Calculated properties

lead barysilite (Pb3Si2O7) / DFT (r2SCAN) / first-order pressure coefficient of the electronic gap -367 meV/GPa / theoretical slope of Eg versus the natural logarithm of volume 8.19 eV / theoretical slope of the minimum direct gap vs. ln(V/V0) 8.19 eV / bulk modulus under hydrostatic loading 22.3 GPa